Fe6PtPdNi2 in P4mm, -4.5% biaxial strain in the (001) plane
functional: HISS
magnetization M: 2.03 μB per atom

MgAl2Se2Te2 in C2
functional: LDA
remark: doubtful
direction-averaged hole mass mh (harmonic mean): 0.901 m₀

Pt2Ti2MoWS12 in C2
functional: rev-vdW-DF2
magnetization M: 0.09 μB per atom

KSnTa2O6 in Fm-3m
functional: PBEsol
νH: 0.324
polycrystalline longitudinal sound velocity: 6.309 km/s
S-wave velocity of the polycrystalline material: 3.221 km/s
Debye temperature from elastic wave velocities: 458.5 K

PbNi2Br6 in P-31m
functional: SCAN
magnetization M: 0.44 μB per atom

Ag2Sb2SeS5 in Cm, pressurized to 6 GPa
functional: r²SCAN
density of electronic states g(E) within roughly 0.2 eV on either side of the Fermi level: 0.500 states/eV per atom

PbSiO4 in F-43m
functional: LDA
remark: doubtful: it includes the strain energy of another functional's geometry
formation energy per atom: -1.76 eV per atom

GaBi in Pm-3m
functional: MACE-MPA-0 (machine-learned potential)
cell volume per atom: 25.6 Å3/atom

Al2SeS in P21/m
functional: r2SCAN+D3(BJ)
remark: doubtful
incompressibility: 32 GPa

SrCuBi in P4/nmm
functional: LDA
elastic stiffness coefficient c44: 19.66 GPa
νH: 0.286
polycrystalline longitudinal sound velocity: 3.331 km/s
S-wave velocity of the polycrystalline material: 1.823 km/s
Debye temperature from elastic wave velocities: 205.9 K

LuSF in R-3m, [0001], [11-20] shear strain component = +1.12%
functional: r²SCAN
direction-averaged hole mass mh (harmonic mean): 0.551 m₀
energy difference ΔE with respect to the unstrained lattice: 0.220 meV atom⁻¹
τ: 0.342 GPa

TiIrSi in Pnma
functional: PET-OMAD-S (machine-learned potential)
cell volume per atom: 14.3 Å3/atom

P in P4_2/mnm
functional: r2SCAN+D3(BJ)
remark: doubtful
length of lattice vector c: 5.926 Å

TiPdAu in I4mm, -1% uniaxial strain along [110]
functional: SOGGA
density of electronic states g(E) within roughly 0.2 eV on either side of the Fermi level: 0.500 states/eV per atom
mean carrier speed at the Fermi energy: 3.720 10⁵ m/s
energy difference ΔE with respect to the unstrained lattice: 1.496 meV atom⁻¹
σ_uniaxial (tensile > 0): -2.858 GPa

Al in Pa-3
functional: r²SCAN
reflectivity R(λ = 589 nm): 92.28 %
RI at 589 nm: 1.158
imaginary part of the refractive index at 589 nm: 7.440
RI at 193 nm: 0.120
imaginary part of the refractive index at 193 nm: 2.273
measured: Al (Fm-3m): refractive index 1.35 (at 1000 nm)

C7H4BrNS in P2_1, pressurized to 1.5 GPa
functional: HSE06+D3
average electron effective mass: 1.91 m₀

Nb3Pt4 in I4/mmm
functional: MGGAC
density of electronic states g(E) within roughly 0.2 eV on either side of the Fermi level: 0.592 states/eV per atom

CoTeBr in P3m1
functional: vdW-DF2
calculated lowest direct bandgap: 0.821 eV

HgVF6 in R-3
functional: HSE06
magnetization M: 0.12 μB per atom

C12H14N4O6Hg in P-1, in the C12H14N4O6Zn lattice
functional: r²SCAN
average electron effective mass: 1.78 m₀

Cd3Zn2STe4 in Cm, at 1 GPa
functional: r²SCAN
direction-averaged hole mass mh (harmonic mean): 0.248 m₀

LaYSi2O7 in C2/c, C2-type order, 33% pairs of dissimilar atoms
functional: PBEsol
cell volume per atom: 13.8 Å3/atom

Cs2NaSmCl6 in Fm-3m, at 8 GPa
functional: PBEsol
cell volume per atom: 25.0 Å3/atom

In3Al2Sb3As2 in Cm, pressurized to 1.5 GPa
functional: SevenNet-0+D3(BJ) (machine-learned potential)
cell volume per atom: 28.9 Å3/atom

C4O2Se4 in P2_1/c, (010) biaxial strain, ε∥ = +1.5%, ε⊥ = 0
functional: DD-RSH-CAM
calculated lowest direct bandgap: 4.798 eV

RhB2 in Pmmn
functional: TPSS
density of electronic states g(E) within roughly 0.2 eV on either side of the Fermi level: 0.474 states/eV per atom

MoCrRuB2 in Pnnm
functional: PBE
formation energy per atom: -0.36 eV per atom

Ti3CoPd2Ge3 in Amm2
functional: PET-OMat-S (machine-learned potential)
incompressibility: 150 GPa

Nb2C in P-3m1
functional: PBEsol+DMFT
largest long-lived d-shell local moment in the paramagnetic state: 0.038 Bohr magnetons
largest instantaneous d-electron local moment: 1.682 Bohr magnetons
quasiparticle mass enhancement factor m*/mb: 1.078

cristobalite-type GeO2 in P4_12_12, uniaxially strained by -2.4% along [110], zero transverse strain
functional: GW (G₀W₀@PBEsol)
calculated lowest direct bandgap: 5.982 eV
measured: unstrained GeO2 (rutile, P42/mnm): band gap 4.6 eV

SrAuGe3 in I4mm
functional: PBEsol
density of electronic states g(E) within roughly 0.2 eV on either side of the Fermi level: 0.251 states/eV per atom

Cu9NTe3 in Pm-3m
functional: r²SCAN
incompressibility: 89 GPa